The Al_{As}⁰ defect (site 4 of 7) in Al8As7Sb (space group Cm) (calculated in a cell of 32 atoms) was studied in DFT (PBEsol) (remark: doubtful: the moment doesn't fit the electron count, so bands are partly filled on this k-mesh), where its cell spin magnetic moment equals 1 μ_B and its largest atomic spin magnetic moment equals 0.155 μ_B.

A vanadium-for-S substitution in MgSO4 (space group I-4) (site fraction 1/4) was studied in DFT (LDA), where its cell spin magnetic moment equals 1 μ_B and its largest atomic spin magnetic moment equals 0.194 μ_B.

Within DFT (r2SCAN), the V_{Br}⁰ defect (site 2 of 3) in Sr4BiBr5 (space group C2/m) (calculated in a cell of 30 atoms) is found to have a cell spin magnetic moment of 1 μ_B and a largest atomic spin magnetic moment of 0.036 μ_B.

Within rVV10, Ta substituting for Sn (next to 6 Se) in HfSnS2Se2 (space group P3m1) (1 in 8) (remark: doubtful: the moment doesn't fit the electron count, so bands are partly filled on this k-mesh) is found to have a cell spin magnetic moment of 0.556 μ_B and a largest atomic spin magnetic moment of 0.136 μ_B.

The Se_{Te}⁰ defect (site 1 of 4) in Mo2VSe2Te4 (space group P3m1) (calculated in a cell of 36 atoms) was studied in DFT (r2SCAN) (remark: doubtful: the moment doesn't fit the electron count, so bands are partly filled on this k-mesh), where its cell spin magnetic moment equals 4.397 μ_B and its largest atomic spin magnetic moment equals 1.265 μ_B.

Within DFT (PBEsol), the Cl_{S} defect (site 4 of 4) in a sheet of Hf3TiS4Se4 (site fraction 1/12) (remark: doubtful) is found to have a cell spin magnetic moment of 0.997 μ_B and a largest atomic spin magnetic moment of 0.186 μ_B.

The Al_{P}⁰ defect (next to 4 Al) in In2Al3P2As3 (space group Cm) (calculated in a cell of 30 atoms) was studied in r2SCAN+D3(BJ) (remark: doubtful), where its cell spin magnetic moment equals 0.500 μ_B and its largest atomic spin magnetic moment equals 0.042 μ_B.

A vanadium-for-Ti substitution in Ba3HfTi2O9 (space group P-3m1) (site fraction 1/4) was studied in DFT (PBEsol), where its cell spin magnetic moment equals 1 μ_B and its largest atomic spin magnetic moment equals 0.715 μ_B.

The As_{Se} defect (next to 2 Ag, 3 Ca and 1 Y) in Ca2YAgSe4 (space group P2/m) (site fraction 1/16) was studied in DFT (PBEsol) (remark: doubtful: the moment doesn't fit the electron count, so bands are partly filled on this k-mesh), where its cell spin magnetic moment equals 0.556 μ_B and its largest atomic spin magnetic moment equals 0.122 μ_B.

The V_{Mg}⁰ defect (next to 1 S and 3 Te) in Mg2STe (space group R3m) (calculated in a cell of 64 atoms) was studied in PBEsol+D3(BJ), where its cell spin magnetic moment equals 1.99 μ_B and its largest atomic spin magnetic moment equals 0.437 μ_B.

The Cr_{Si} defect in β-Si3N4 (site fraction 1/12) was studied in DFT (r2SCAN), where its cell spin magnetic moment equals 2.001 μ_B and its largest atomic spin magnetic moment equals 1.894 μ_B.

Within DFT (PBEsol), the Cr_{Ta} defect in Ta2O5 (space group Pmmn) (with 12.5% chromium) is found to have a cell spin magnetic moment of 1 μ_B.